| Crystal | Case | Functional | Remark | Result |
|---|---|---|---|---|
| bare Cu(111) | (cyclopentadienyl)trimethoxohafnium adsorbed on a full inhibitor layer of aniline (bound by aniline → C6H6N* + ½ H2; 5.4 per nm²), less one molecule per cell,, 1.48 nm² cell, gas at 10 Pa | transition-state theory on rev-vdW-DF2//r2SCAN+rVV10 | not checked against measurements; with estimated vibrations | log10 of the equilibrium fractional coverage by the intact molecule, ignoring reactions (250 °C) -10.5 |
| aminated monoclinic HfO2(001) surface with 3.8 NH2 and 3.8 OH groups per nm² (all in bridging sites) | reaction Ru(EtCp)2 → Ru(EtCp)* + EtCp* (Ru(EtCp)2 = bis(ethylcyclopentadienyl)ruthenium), 1.06 nm² surface unit cell, gas-phase pressure of 10 Pa | transition-state theory on HSE06-D3(BJ)//r2SCAN+rVV10 | r2SCAN+rVV10 missed its lab check on sticking probabilities; a lower path may exist; crowded by its periodic images; the product can fall back, so it assumes a further step that takes 1 s; the slab has a lower form; with estimated vibrations | log10 of the net rate per site in s⁻¹, ignoring competing reactions (150 °C) -34.5; log10 of the net rate per site in s⁻¹, ignoring competing reactions (250 °C) -30.5; log10 of the net rate per site in s⁻¹, ignoring competing reactions (350 °C) -27.8; log10 of the net rate per site in s⁻¹, ignoring competing reactions (450 °C) -25.8 |
| clean a-Al2O3 surface | reaction RuCp2 → Ru(C5H5)* + C5H5* (RuCp2 = bis(cyclopentadienyl)ruthenium), supercell area of 1.11 nm² | optB88-vdW//r2SCAN+rVV10 | not checked against measurements; one patch of a glass that a learned potential made | reaction energy (from the separated reactants to the adsorbed products) 0.24 eV |
| clean CoSi2(111) surface with Si-Co-Si trilayer termination | reaction Ru(tmm)(CO)3 → Ru(tmm)(CO)2* + CO* (Ru(tmm)(CO)3 = tricarbonyl(trimethylenemethane)ruthenium) at a full inhibitor layer of (dimethylamino)trimethylsilane (bound by SiMe3(NMe2) → SiC5H14N* + H*; 2.7 per nm²), less one molecule per cell,, supercell area of 1.10 nm² | rev-vdW-DF2//r2SCAN+rVV10 | not checked against measurements; the top may be a constrained point on the way into the layer | transition-state energy (relative to the separated reactants) 0.65 eV; shift of the transition-state energy by the inhibitor (inhibited less uninhibited surface, each at its best site) 2.13 eV |
| bare (100) face of TiN | reaction [C6H5O3P]H* + Ru(EtCp)2 → [C6H5O3P]Ru(EtCp)* + EtCpH (Ru(EtCp)2 = bis(ethylcyclopentadienyl)ruthenium) at a full inhibitor layer of phenylphosphonic acid (bound by PhPO3H2 → PC6H6O3* + ½ H2; 4.5 per nm²), less one molecule per cell,, 1.78 nm² surface unit cell, gas-phase pressure of 10 Pa | transition-state theory on optB88-vdW//r2SCAN+rVV10 | not checked against measurements; a higher saddle may lie on the way; no saddle was found; the products lie above the transition state; with estimated vibrations | log10 of the net rate per site in s⁻¹, ignoring competing reactions (150 °C) -23.6; log10 of the net rate per site in s⁻¹, ignoring competing reactions (250 °C) -18.3; log10 of the net rate per site in s⁻¹, ignoring competing reactions (350 °C) -14.7 |
| amorphous SiO2 film surface with an areal OH density of 4.1/nm² | reaction O-H* + RuCpEt(CO)2 → O-RuEt(CO)2* + CpH (RuCpEt(CO)2 = dicarbonyl(cyclopentadienyl)(ethyl)ruthenium) at a full inhibitor layer of acetic acid (bound by AcOH + OH* → C2H3O2* + H2O; 3.4 per nm²), 1.45 nm² surface unit cell, gas-phase pressure of 10 Pa | transition-state theory on r2SCAN+rVV10 | not checked against measurements; one patch of a glass that a learned potential made; the slab has a lower form; with estimated vibrations | Arrhenius activation energy of the reaction from the adsorbed state (250 °C) 2.28 eV; log10 of the prefactor of the reaction from the adsorbed state in s⁻¹ (250 °C) 12.0; log10 of the rate constant of the reaction from the adsorbed state in s⁻¹ (250 °C) -10.0; log10 of the reverse rate constant in s⁻¹ (250 °C) 3.0; log10 of the reaction probability per collision (250 °C) -21.9 |
| clean (0001) surface of ruthenium | reaction C2H5S2* → C2H4 + HS* + S* at a full inhibitor layer of 1,2-ethanedithiol (bound by ethanedithiol → C2H5S2* + ½ H2; 3.2 per nm²), supercell area of 1.57 nm² | transition-state theory on r2SCAN+rVV10 | this method missed its lab check on layers' densities and losses; with estimated vibrations | Arrhenius activation energy of the forward reaction (250 °C) 0.26 eV; log10 of the prefactor of the forward reaction in s⁻¹ (250 °C) 13.9; log10 of the rate constant of the forward reaction in s⁻¹ (250 °C) 11.4; log10 of the forward rate per site in s⁻¹, ignoring the reverse reaction (250 °C) 11.4 |
| clean (110) surface of tungsten | reaction HfCp2Cl2 → Hf(C5H5)2Cl* + Cl* (HfCp2Cl2 = dichlorobis(cyclopentadienyl)hafnium) at a full inhibitor layer of butanethiol (bound by BuSH → C4H9S* + ½ H2; 6.1 per nm²), less one molecule per cell,, 1.48 nm² surface unit cell, gas-phase pressure of 10 Pa | transition-state theory on optB88-vdW//r2SCAN+rVV10 | not checked against measurements; from a constrained structure, not a true saddle; its electronic state is in doubt; the reference layer relaxed to a lower form; with estimated vibrations | Arrhenius activation energy of the reaction from the adsorbed state (250 °C) 1.52 eV; log10 of the rate constant of the reaction from the adsorbed state in s⁻¹ (250 °C) -2.6; log10 of the forward rate per site in s⁻¹, ignoring the reverse reaction (250 °C) -9.2 |
| Co native oxide surface model: wurtzite CoO(0001), 5.7 OH/nm², all bridging | reaction Hf(NO3)4 → Hf(NO3)3* + NO3*, 1.40 nm² surface unit cell, gas-phase pressure of 10 Pa | transition-state theory on rev-vdW-DF2//r2SCAN+rVV10 | this method missed its lab check on sticking probabilities; a lower path may exist; this method nearly closes the oxide's gap | log10 of the reverse rate constant in s⁻¹ (250 °C) 0.7 |
| model native oxide of Cu: Cu2O(100), bridging OH coverage 5.6 per nm² | reaction Ru(EtCp)2 → C14H17Ru* + H* (by C-H scission, and then H2O leaves to the gas; Ru(EtCp)2 = bis(ethylcyclopentadienyl)ruthenium) at a full inhibitor layer of 3-hexyne (bound by hexyne + H* → C6H11*; 2.8 per nm²), 1.43 nm² surface unit cell, gas-phase pressure of 10 Pa | transition-state theory on optB88-vdW//r2SCAN+rVV10 | not checked against measurements; from a constrained structure, not a true saddle; the highest top is that of the by-product's leaving; with estimated vibrations | log10 of the net rate per site in s⁻¹, ignoring competing reactions (150 °C) -18.2; log10 of the net rate per site in s⁻¹, ignoring competing reactions (250 °C) -14.8; log10 of the net rate per site in s⁻¹, ignoring competing reactions (350 °C) -12.5 |
| amorphous MoO3 with an OH density of 4.1 nm⁻², as a model of native Mo oxide | H2 adsorbed on a full inhibitor layer of butanethiol (bound by BuSH + OH* → C4H9S* + H2O; 4.1 per nm²), 1.46 nm² surface unit cell, gas-phase pressure of 10 Pa | transition-state theory on HSE06-D3(BJ)//r2SCAN+rVV10 | r2SCAN+rVV10 missed its lab check on layers' densities and losses; one patch of a glass that a learned potential made | log10 of the equilibrium fractional coverage by the intact molecule, ignoring reactions (250 °C) -7.8 |
| clean (110) surface of molybdenum | reaction Si(OH)(OtBu)3 → Si(OtBu)3* + OH* (Si(OH)(OtBu)3 = tris(tert-butoxy)(hydroxy)silane) at a full inhibitor layer of (dimethylamino)trimethylsilane (bound by SiMe3(NMe2) → SiC5H14N* + ½ H2; 2.0 per nm²), less one molecule per cell,, 1.54 nm² surface unit cell, gas-phase pressure of 10 Pa | transition-state theory on rev-vdW-DF2//r2SCAN+rVV10 | not checked against measurements; from a constrained structure, not a true saddle; with estimated vibrations | Arrhenius activation energy of the reaction from the adsorbed state (250 °C) 1.07 eV; log10 of the rate constant of the reaction from the adsorbed state in s⁻¹ (250 °C) 2.7; log10 of the reverse rate constant in s⁻¹ (250 °C) 3.1; log10 of the forward rate per site in s⁻¹, ignoring the reverse reaction (250 °C) -3.0 |
| m-ZrO2(-111) hydroxylated with 4.5 bridging OH nm⁻² | reaction O-H* + Ru(cymene)(chd) → O-Ru(chd)(cymene·H)* (Ru(cymene)(chd) = (1,3-cyclohexadiene)(p-cymene)ruthenium), 1.33 nm² surface unit cell, gas-phase pressure of 10 Pa | transition-state theory on optB88-vdW//r2SCAN+rVV10 | r2SCAN+rVV10 missed its lab check on sticking probabilities; a lower path may exist; with estimated vibrations | log10 of the rate constant of the reaction from the adsorbed state in s⁻¹ (250 °C) -0.9 |
| β-Si3N4(0001) with Si-H and NH surface densities of 6.0 and 6.0 nm⁻² | reaction N-H* + Ru(dmbd)(CO)3 → N-Ru(CO)3(dmbd·H)* (Ru(dmbd)(CO)3 = tricarbonyl(2,3-dimethylbutadiene)ruthenium), 1.50 nm² surface unit cell, gas-phase pressure of 10 Pa | transition-state theory on rev-vdW-DF2//r2SCAN+rVV10 | this method missed its lab check on sticking probabilities; a lower path may exist; with estimated vibrations | log10 of the rate constant of the reaction from the adsorbed state in s⁻¹ (250 °C) -16.7 |
| H-covered Si0.5Ge0.5(100)-(2×1) in which both atoms of every dimer carry one H each | reaction Si-H* + MoO2Cl2 → Si-(MoO2Cl2·H)*, 1.22 nm² surface unit cell, gas-phase pressure of 10 Pa | transition-state theory on optB88-vdW//r2SCAN+rVV10 | r2SCAN+rVV10 missed its lab check on sticking probabilities; one random arrangement of the alloy; the product can fall back, so it assumes a further step that takes 1 s; with estimated vibrations | log10 of the net rate per site in s⁻¹, ignoring competing reactions (150 °C) -5.8; log10 of the net rate per site in s⁻¹, ignoring competing reactions (250 °C) -7.3; log10 of the net rate per site in s⁻¹, ignoring competing reactions (350 °C) -8.3; log10 of the net rate per site in s⁻¹, ignoring competing reactions (450 °C) -9.0 |
| hydroxylated hexagonal La2O3(0001) slab with a surface OH concentration of 10.0 nm⁻² | reaction Ru(tmm)(CO)3 → Ru(tmm)(CO)2* + CO (Ru(tmm)(CO)3 = tricarbonyl(trimethylenemethane)ruthenium) at a full inhibitor layer of butanethiol (bound by BuSH + OH* → C4H9S* + H2O; 5.8 per nm²), 1.20 nm² surface unit cell, gas-phase pressure of 10 Pa | transition-state theory on HSE06-D3(BJ)//r2SCAN+rVV10 | not checked against measurements; from a constrained structure, not a true saddle; the slab has a lower form; the surface has many forms, and lower ones may exist; with estimated vibrations | log10 of the rate constant of the reaction from the adsorbed state in s⁻¹ (250 °C) -67.2 |
| clean (111) surface of rhodium | reaction Hf(NMe2)4 → Hf(NMe2)3* + NMe2* (Hf(NMe2)4 = tetrakis(dimethylamido)hafnium), supercell area of 0.99 nm² | RPBE//r2SCAN+rVV10 | not checked against measurements; its electronic state is in doubt; r2SCAN+rVV10's magnetism here may be an artefact | reaction energy (from the separated reactants to the adsorbed products) 1.03 eV |
| amorphous InGaZnO4 with 6.9 OH per nm² | reaction O-H* + Ru(PhEt)(Et-chd) → O-Ru(PhEt)(Et-chd·H)* (Ru(PhEt)(Et-chd) = (1-ethyl-1,4-cyclohexadiene)(ethylbenzene)ruthenium), 1.16 nm² cell | HSE06-D3(BJ)//r2SCAN+rVV10 | not checked against measurements; one patch of a glass that a learned potential made; the slab has a lower form | reaction energy (from the separated reactants to the adsorbed products) -0.91 eV |
| Cl-terminated Si(100)-(2×1), one Cl per surface dimer atom | reaction Mo(PhEt)2 → Mo(PhEt)* + PhEt (Mo(PhEt)2 = bis(ethylbenzene)molybdenum), supercell area of 1.18 nm² | rev-vdW-DF2//r2SCAN+rVV10 | r2SCAN+rVV10 missed its lab check on barriers; a lower path may exist; an electron probably moves on adsorption; from a constrained structure, not a true saddle; its electronic state is in doubt | activation barrier (from the adsorbed state) 2.20 eV |
| amorphous Ta2O5 with 4.7 OH per nm², carrying the product of O-H* + Ru(acac)2(CO)2 → O-Ru(acac)(CO)2* + Hacac | H2 adsorbed, supercell area of 1.27 nm² | HSE06-D3(BJ)//r2SCAN+rVV10 | not checked against measurements; one patch of a glass that a learned potential made; the precursor's own reaction is doubtful; the reference surface relaxed to a lower form; the slab has a lower form | molecular adsorption energy (negative if bound) -0.11 eV |